Calculated properties

We ran HSE06 on HfMo2CN2 in I4mm (cell parameters taken from HfNb2CN2) and found that its calculated bandgap energy is 0.00 eV.
When Hf2ZrGa3Al6 in Fmmm is calculated with vdW-DF2, the calculated bandgap energy is 0.00 eV.
When ordered Rb0.5Li0.5GaS2 in I-4 is calculated with PBEsol, the calculated bandgap energy is 2.39 eV.
When BaMg3Te4 in Pm-3m is calculated with HSE06, the calculated bandgap energy is 0.49 eV.